Calculated properties

[r²SCAN+rVV10] α-cristobalite SiO2(101) with 4.9 single silanols per nm², band of the Si-O stretch of OH bonded to Si (mixed with the bend of OH bonded to Si; motion of the slab's own bonds; 9 modes per cell) at the reacting site before the step O-H* + Si(nPr)(OMe)3 → O-Si(nPr)(OMe)2* + MeOH, 1.6 nm² cell (remark: such values missed their lab check in r2SCAN+rVV10): mean harmonic wavenumber weighted by IR intensity = 920 1/cm, ω_harm (D in place of H) = 873 1/cm
[HSE06 at r²SCAN's lattice] ferroelectric orthorhombic HfO₂, Sc_Hf-Si_Hf, charge -1, C1 symmetry, local vibrational mode: the highest of 2 (remark: its lab check passed, but had no case like this; the structure may be metastable in r2SCAN): vibrational frequency in the harmonic approximation = 862 1/cm
[DFT-r2SCAN] GaN, Mn_Ga-Si_Ga, charge 0, Cs symmetry, local vibrational mode: the 2nd highest of 8 (remark: may lie within the host's longitudinal optical band): vibrational frequency in the harmonic approximation = 773 1/cm, harmonic vibrational frequency with silicon-30 substituted for the defect's silicon-28 atom = 768 1/cm, harmonic wavenumber after ¹⁴N → ¹⁵N isotope substitution at an N site 1.78 Å from the defect Si atom = 771 1/cm
[rev-vdW-DF2] bare (0001) surface of β-Si₃N₄, band of the antisymmetric C-H stretch of CH3 bonded to N (the highest in wavenumber of 3 such; one mode per cell) at the reacting site after the step SiMe3(NMe2) → SiMe3* + NMe2*, simulation cell of 1.5 nm² (remark: such values missed their lab check in r2SCAN+rVV10; the product may have lower forms): vibrational frequency in the harmonic approximation = 3054 1/cm